Task: estimate the r2SCAN+rVV10 result for TiCl₄ on θ = 0.25 ML O (hcp hollows, 2×2) on Ru(0001) (associative (non-dissociative) adsorption at 0.99 nm⁻²) (remark: partly dissociated, with a bond stretched by over 18%; at best metastable, as a reacted form is lower in r2SCAN+rVV10; a bond of the surface opens).
Answer: shortest bond from adsorbate Ti to surface Ru 3.00 Å, shortest bond from adsorbate Cl to surface Ru 2.41 Å, shortest bond from adsorbate Ti to surface O 1.71 Å and largest change in Ti-Cl bond length on adsorption 0.536 Å